{"formula": "tetragonal TiHf2O6", "sg": "P42/mnm, #136", "xc": "Boltzmann equation in r²SCAN", "fraction of the phonon thermal conductivity carried by interband tunneling at 300 K (r2SCAN BTE) [%]": 8.00, "anisotropy factor κ_lat(max)/κ_lat(min) at T = 300 K from the BTE with the r2SCAN meta-GGA": 1.16, "lattice thermal conductivity along the least conductive direction at 300 K (BTE, r2SCAN) [W/m·K]": 7.11, "average frequency-normalised phonon broadening at 300 K at the r2SCAN level [%]": 3.2, "mean phonon thermal conductivity at 300 K calculated with the r2SCAN functional [W/m·K]": 7.5}
{"formula": "Pb2Ti3O8", "sg": "C2/m", "case": "gap: HSE06, wavelength: 589, thickness: 500", "xc": "r²SCAN with spin-orbit coupling, by independent particles and with the shift to HSE06's gap, where absorption reaches 1 per μm", "remark": "by direct transitions alone, 0.73 eV above the indirect gap", "absorption onset (α = 1 μm⁻¹) with SOC [eV]": 3.59}
{"formula": "CrVO4-type TiPO4", "sg": "Cmcm, #63", "xc": "hybrid DFT (HSE06)", "remark": "without scattering by spins", "lattice contribution to the a-axis thermal conductivity at 300 K (HSE06 + BTE) [W/m·K]": 19.27, "HSE06 phonon thermal conductivity in the b direction at 300 K from Boltzmann transport theory [W/m·K]": 14.51, "lattice part of the thermal conductivity parallel to c at 300 K (Boltzmann transport theory, HSE06 hybrid DFT) [W/m·K]": 13.72, "isotopically pure mean κ_L at 300 K (HSE06, BTE) [W/m·K]": 15.96, "phonon thermal conductivity in the direction of highest conductivity at 300 K from HSE06 Boltzmann transport calculations [W/m·K]": 19.27}
{"formula": "hexagonal Ta5Si3N", "sg": "P63/mcm, #193", "xc": "Ziman's formula (on r²SCAN's electron-phonon coupling, with PBEsol's spin-orbit correction)", "temperature coefficient of the phonon-limited resistivity at 300 K (r2SCAN, with any spin-orbit correction) [% per K]": 0.386}
{"formula": "orthorhombic CaAlO4B", "sg": "Ccc2, #37", "xc": "Boltzmann equation in the hybrid HSE06", "wave-like tunneling fraction of κ_L at 300 K from the Boltzmann transport equation with HSE06 [%]": 12.77, "κ_L,max/κ_L,min at 300 K (HSE06, BTE)": 1.54, "HSE06 lattice thermal conductivity along the least conductive direction at 300 K [W/m·K]": 2.97, "average fractional linewidth Γ/ω at T = 300 K from the HSE06 phonon BTE [%]": 2.11, "average κ_L at 300 K (HSE06, BTE) [W/m·K]": 3.75}
{"formula": "hexagonal SnCdGd", "sg": "P-62m, #189", "xc": "DFT (r2SCAN)", "formation energy per atom [eV per atom]": -0.53}
{"formula": "Mg3NiO4", "sg": "R-3m", "xc": "hybrid DFT (HSE06)", "remark": "the magnetic order is undecided", "largest atom-resolved magnetic moment [μ_B]": 1.71, "saturation magnetic polarisation J_s [T]": 0.32, "energy gain of the FM state over the most stable alternative spin configuration [meV per magnetic atom]": 0.0}
{"formula": "La5AlSi2O13", "sg": "Pm", "xc": "DD-RSH-CAM with spin-orbit coupling", "calculated E_g^dir − E_g (DD-RSH-CAM) [eV]": 0.00}
{"formula": "MnCo7", "sg": "Fm-3m", "xc": "DFT (r2SCAN)", "magnetization M [μ_B/atom]": 1.98}
{"formula": "tetragonal ZrSc2N3", "sg": "I4/mmm, #139", "xc": "DFT (r2SCAN)", "magnetization M [μ_B/atom]": 0.00}
{"formula": "orthorhombic Ga4Mg4Sm3", "sg": "Immm, #71", "xc": "DFT (r2SCAN)", "density [g cm⁻³]": 5.57, "energy above the lowest-energy combination of other phases [meV per atom]": 12, "DOS at the Fermi level [per eV per atom]": 0.28}
{"formula": "LiBa2Ag3Bi4", "sg": "P-4m2", "xc": "DFT (PBEsol)", "density [g cm⁻³]": 8.50, "energy above the lowest-energy combination of other phases [meV per atom]": -11, "DOS at the Fermi level [per eV per atom]": 0.32}